First-principles data

| Crystal | Symmetry | System | Functional | γ_surf [J m-2] |
|---|---|---|---|---|
| VTlCl₆ | C2/c, no. 15 | (203̄) face | r2SCAN+rVV10 | 0.22 |
| YCuZn4 | P-6m2 | (20-21) surface | PBEsol | 1.49 |
| ZrBiYPbO₆ | R3, no. 146 | (101̄4) face | r2SCAN+rVV10 | 1.17 |
| ScSe₂ | C2/m, no. 12 | (201̄) face | r2SCAN | 0.35 |